Simulation summary

DFT-PBEsol predicts that the band of the bend of OH bonded to Si (2 modes per cell) at the reacting site after the step Hf-O-H* + GaMe3 → Hf-O-GaMe2* + CH4 (earlier: HfCl4 binds at O-H and loses Cl as HCl, then H2O replaces the grafted group's Cl with OH, releasing HCl (three times)) on SiO2(101) (α-cristobalite, 4.9 single silanols/nm²) (simulation cell of 1.6 nm²) (remark: not checked against measurements; the product may have lower forms) has an absolute IR intensity A per cell (E-field perpendicular to the surface) of 100 km/mol.